{"compound": "(-111)-oriented monoclinic HfO2 after surface hydroxylation (2.3 × 10¹⁴ terminal and 2.3 × 10¹⁴ bridging OH groups/cm²)", "system": "Hf atom (in C6H18HfN3O3; bonded to 3 N and O, and to 2 O of the surface) of the adsorbed product of the step O-Hf(NMe2)3* + O3 → O-Hf(NMe2)2(NMeCH2-OOOH)* (earlier: Hf(NMe2)4 binds at O-H and loses NMe2 as HNMe2), areal coverage of 0.76 per square nanometer", "method": "PBEsol ΔSCF on r2SCAN+rVV10 geometries", "remark": "its lab check passed, but had no case like this; its calibration, in a metal, may not carry over; the product may have lower forms; less sure for a transition metal in a compound", "BE(Hf 4f7/2) relative to E_vac of the surface prior to adsorption (single-line experimental calibration) [eV]": 20.29}